First-principles data

formula; case; functional; remark; result
gas-phase reaction MgCpPh → MgCp + Ph; -; a collision-limit estimate on PBE0-D3(BJ); not checked against measurements; "log10 of an upper bound on the high-pressure rate constant in s⁻¹ (200 °C) -14.7; log10 of an upper bound on the high-pressure rate constant in s⁻¹ (300 °C) -9.0; log10 of an upper bound on the high-pressure rate constant in s⁻¹ (400 °C) -5.0"
InGaZnO4 with an amorphous structure; O atom (bonded to 3 In and 1 Ga at 1.91 to 2.33 Å), defect-free, quenched sample 6; LAK on r²SCAN geometries; "such values missed their lab check; a learned potential made the glass"; quadrupole coupling C_Q of ¹⁷O 2.41 MHz
the gas-phase dissociation Cu(acac)(NH3)⁺ → Cu(acac) + NH3⁺; acac: acetylacetonato; ωB97M-V//ωB97X-D3(BJ); "not checked against measurements; the double hybrid and the other functionals disagree"; dissociation energy at 0 K 4.69 eV
CH2CCCHCHC adsorbed on Ir(211); -; rev-vdW-DF2; this method missed its lab check; formation energy (against CH4(g) and H2(g)) 5.24 eV
the gas-phase dissociative ionization e⁻ + CBrI3 → CI3 + Br⁺ + 2 e⁻; -; CCSD(T)//ωB97X-D3(BJ); -; thermochemical threshold energy at 0 K 13.81 eV
ordinary near-interface As–As bond in Al2O3/GaAs(001) (As-terminated substrate); 1.0 Å into the GaAs from interface 1, the upper As-terminated (001) face of GaAs against Al2O3, total charge 0, reaction: As-As + H2 → As-H + H-As; r²SCAN+rVV10; "one path at one site in one model; not checked against measurements"; "forward barrier 1.38 eV; reverse barrier 0.91 eV; reaction energy (final less initial state) 0.47 eV"
gas-phase metathesis [NiCl2(tmeda)] + Si2H6 → [NiHCl(tmeda)] + SiH3SiH2Cl; tmeda: tetramethylethylenediamine; transition-state theory with Eckart tunneling on ωB97M-V//ωB97X-D3(BJ); not checked against measurements; "log10 of the reaction probability per collision (100 °C, high-pressure limit) -17.2; log10 of the reaction probability per collision (200 °C, high-pressure limit) -14.9; log10 of the reaction probability per collision (300 °C, high-pressure limit) -13.3; log10 of the reaction probability per collision (400 °C, high-pressure limit) -12.3"
B1-phase ZnO with Ti occupying 2.08% of the cation sites and 2.08% of the cation sites vacant for charge compensation; stress-free, one quasi-random Zn46TiO48 cell; LDA; not checked against measurements; lattice constant a 4.212 Å